DFT results

At the r2SCAN+rVV10 level, the reaction AsH2C(CH3)3(g) → AsHC(CH3)3* + H* (dissociative adsorption) at two neighbouring top atoms (bare Si and bare Si) on otherwise hydrogen-covered silicon (111) surface (1.15 nm² slab cell) shows a ZPE correction to the activation barrier, relative to the adsorbed state of -0.07 eV, a zero-point correction to E_TS, with the separated reactants as the zero of energy of -0.05 eV, a change in zero-point energy on adsorption, before reaction of 0.02 eV and a ZPE(product) − ZPE(separated reactants) of 0.02 eV. According to HISS, V_As + O near the Al2O3/In0.5Ga0.5As(001) interface with cation termination (2.0 Å beneath interface 1 in In0.5Ga0.5As, upper cation-terminated (001) In0.5Ga0.5As–Al2O3 interface) (remark: one site in one model; shallow levels aren't counted; includes a wider rearrangement of the stack) has a sole stable charge state within the In0.5Ga0.5As band gap of 1 e. According to ωB97M-V//r2SCAN+rVV10, the reaction Sc(NH2)2* + F* + NH3(g) → Sc(NH2)3* + HF(g) at a top Sc atom (originally bonded to 5 F) on ScF3(100) at its fivefold site (1.62 nm² cell) (remark: not checked against measurements; a state may be metastable; includes a rearrangement of the surface) has a ligand-uptake reaction energy of 1.50 eV. According to r²SCAN, the Mn-Mn pair (Mn on Cu's site) in Cu [Fm-3m] (108-site supercell, 3.55 Å apart, on lattice sites 3.57 Å apart, sharing 4 host neighbours, parallel moments) (remark: this method missed its lab check on indium's pairs in Cu and Ag) has a pair binding energy (positive when binding is favorable) of 0.040 eV.